Task: estimate the r2SCAN result for AlPb2TaO6 (space group Pmm2) (using the ScPb2TaO6 cell parameters) (remark: doubtful).
Answer: harmonic mean of the directional hole effective masses 0.733 m₀

Q: What does PBE+D3(BJ) give for Al4P2AsSb (space group Pmm2)?
A: The harmonic mean of the directional hole effective masses is 0.368 m₀.